Simulation summary

KO₄I (I4₁/a)
functional: r2SCAN
mean electron mass: 0.74 m_e

Hf₃ZrO₈ (P4̄2m), (001) plane strained biaxially by -0.75%
functional: PBE
mean electron mass: 0.94 m_e

K₂NiCl₄ (P4/mmm)
functional: r2SCAN
remark: doubtful
mean electron mass: 1.52 m_e

cubic PbTiO₃
functional: RPBE
remark: doubtful
mean electron mass: 0.68 m_e